DFT results

monoclinic ZrO2(010) slab contacted on both sides by TiN(001), with a surplus of 5.5 O atoms nm⁻², O atom (bonded to 1 Ti at 1.91 Å and 2 Zr at 2.07 to 2.14 Å; bonded to the added Ti; 4.3 Å into the monoclinic ZrO2(010) from the electrode's outer plane) at Ti on Zr's site (3.0 Å into the monoclinic ZrO2(010) from the electrode's outer plane) in a stack
functional: PBEsol ΔSCF on r2SCAN geometries
remark: atoms' shifts narrowly missed their lab check; one small model of the interface
core-level O 1s binding-energy shift (relative to the same atom without the defect): 0.08 eV
initial-state part of the O 1s shift (relative to the same atom without the defect): 0.32 eV
final-state (screening) part of the O 1s shift (relative to the same atom without the defect): -0.24 eV

HZO (space group Pc), W_Hf–O_i complex, polar orthorhombic phase, Hf and Zr in alternate (001) planes, charge +2, on the O site with 2 Zr at 2.04 to 2.16 Å and 1 Hf at 2.13 Å, atom: O with 1 O at 1.44 Å, 2 Zr at 2.11 to 2.15 Å and 1 Hf at 2.70 Å, part of the defect
functional: r2SCAN ΔSCF
remark: such values missed their lab check
core-level O 1s binding-energy shift (relative to the mean over O's sites in the perfect crystal): 2.61 eV
initial-state part of the O 1s shift (relative to the mean over O's sites in the perfect crystal): 2.56 eV
final-state (screening) part of the O 1s shift (relative to the mean over O's sites in the perfect crystal): 0.05 eV

Ru(0001), with a quarter layer of O in hcp hollows (2×2), O atom (bonded to H and C; donating 2 H bonds to O) of intact adsorbed acetylacetone (enol), coverage 0.99 per nm²
functional: PBEsol ΔSCF on r2SCAN+rVV10 geometries
remark: not checked against measurements
core-level O 1s binding-energy shift (relative to O bonded to H and C in gaseous Hacac, after adding the adsorbate-free surface's work function): -0.34 eV

monoclinic-phase (001) HfO2 on top of a-SiO2, O atom (bonded to 2 Si at 1.63 to 1.64 Å with an angle of 142°; 5.1 Å into the amorphous SiO2 from the interface) in a stack
functional: HSE06 ΔSCF
remark: atoms' shifts narrowly missed their lab check; one small model of the interface; includes this model's interface dipole
core-level O 1s binding-energy shift (relative to the mean line inside the monoclinic HfO2): 2.00 eV

amorphous phase of In-Ga-Zn-O with 1:1:2 cation stoichiometry, O atom (neighbours Ga at 1.81 Å (which has 4 O), Zn at 2.04 Å (4 O), Zn at 2.14 Å (4 O), In at 2.15 Å (6 O); 2.49 Å from the defect) at interstitial H (charge -1; as H on metal; nearest metals Zn at 1.7 Å, Zn at 1.7 Å, Ga at 2.5 Å, Zn at 3.0 Å and Ga at 3.2 Å)
functional: HSE06 ΔSCF on r2SCAN geometries
remark: not checked against measurements; a learned potential made the glass; usually not the lowest form at this charge; without the cell's charged background, about 0.2 eV higher per unit of positive charge
core-level O 1s binding-energy shift (relative to its element's mean in the defect-free film): -0.16 eV

IGZO (space group P2/m), Mg_Zn–Si_Ga complex, Ga and Zn ordered in rows, charge +1, atom: O with 1 Si at 1.63 Å, 1 Mg at 2.01 Å and 1 Zn at 2.05 Å, 1.6 Å from the defect
functional: HSE06 ΔSCF on r2SCAN geometries
remark: such values missed their lab check
core-level O 1s binding-energy shift (relative to the same site in the perfect crystal): 0.90 eV
core-level O 1s binding-energy shift (relative to the mean over O's sites in the perfect crystal): 0.96 eV

amorphous phase of In-Ga-Zn-O with 5:1:3 cation stoichiometry, O atom (neighbours Ga at 1.81 Å (which has 4 O), Zn at 1.93 Å (4 O), In at 2.08 Å (5 O); 2.86 Å from the defect) at an O vacancy holding one H (charge +1; as H on metal; the missing O was bonded to 2 In, 1 Ga and 1 Zn; nearest metals Ga at 2.0 Å, In at 2.3 Å, In at 2.5 Å, Zn at 2.5 Å and In at 3.4 Å)
functional: LAK ΔSCF on r2SCAN geometries
remark: not checked against measurements; a learned potential made the glass; without the cell's charged background, about 0.2 eV higher per unit of positive charge
core-level O 1s binding-energy shift (relative to its element's mean in the defect-free film): 0.51 eV

amorphous In-Zn oxide (In:Zn = 1:3), O atom (of those within 4 Å) whose 1s level changes most at an O vacancy holding one H (charge -1; with two electrons trapped on metals)
functional: r2SCAN ΔSCF
remark: not checked against measurements; a learned potential made the glass; without the cell's charged background, about 0.2 eV higher per unit of positive charge; most sites may ionize in a larger cell; some sites include a lasting rearrangement of the glass; most sites are probably less stable than at charge +1
core-level O 1s binding-energy shift (relative to its element's mean in the defect-free film, mean over 9 sites): -0.39 eV
core-level O 1s binding-energy shift (relative to its element's mean in the defect-free film, lowest of 9 sites): -1.17 eV
core-level O 1s binding-energy shift (relative to its element's mean in the defect-free film, highest of 9 sites): 0.77 eV

HfO2/SiO2 on a (110)-oriented silicon substrate, O atom (bonded to 2 Si at 1.61 to 1.62 Å with an angle of 120°; 2.4 Å into the amorphous SiO2 from the Si/SiO2 interface at the channel's upper face) in a stack
functional: HSE06 ΔSCF
remark: atoms' shifts narrowly missed their lab check; one small model of the interface
core-level O 1s binding-energy shift (relative to the mean line inside the amorphous SiO2 on the channel's upper face): 0.11 eV

amorphous In-Ga-Zn oxide (In:Ga:Zn = 3:1:2), hydroxyl's O at interstitial H (charge -1; with two electrons trapped on metals)
functional: HSE06 ΔSCF on r2SCAN geometries
remark: a learned potential made the glass; without the cell's charged background, about 0.2 eV higher per unit of positive charge; most sites may ionize in a larger cell; some sites aren't minima in HSE06; some sites include a lasting rearrangement of the glass; most sites are probably less stable than at charge +1
core-level O 1s binding-energy shift (relative to its element's mean in the defect-free film, mean over 20 sites): 1.29 eV
core-level O 1s binding-energy shift (relative to its element's mean in the defect-free film, lowest of 20 sites): 0.37 eV
core-level O 1s binding-energy shift (relative to its element's mean in the defect-free film, highest of 20 sites): 2.40 eV
core-level O 1s binding-energy shift (relative to its element's mean in the defect-free film, mean over the 6 sites where it's bonded to 2 In and 1 Zn): 1.52 eV
core-level O 1s binding-energy shift (relative to its element's mean in the defect-free film, mean over the 3 sites where it's bonded to 1 In and 1 Ga): 1.42 eV

a-HfO2 on monolayer WS2, O atom (bonded to 3 Hf at 2.00 to 2.11 Å; 3.8 Å from the defect's centre; 4.4 Å into the amorphous HfO2 from the interface) at an O dangling bond (backed by three Hf) (charge -1; 2.0 Å into the amorphous HfO2 from the interface) in a stack
functional: HSE06 ΔSCF on HSE06+D3(BJ) geometries
remark: atoms' shifts narrowly missed their lab check; one small model of the interface
core-level O 1s binding-energy shift (relative to the mean line inside the amorphous HfO2 without the defect): -0.15 eV

amorphous SiO2/amorphous InGaZnO4 heterostructure, O atom (bonded to 1 Ga at 1.89 Å, 2 Zn at 2.03 to 2.14 Å and 1 In at 2.10 Å; 2.7 Å into the amorphous InGaZnO4 from the interface) in a stack
functional: HSE06 ΔSCF
remark: atoms' shifts narrowly missed their lab check; one small model of the interface
core-level O 1s binding-energy shift (relative to the mean line inside the amorphous InGaZnO4): 0.95 eV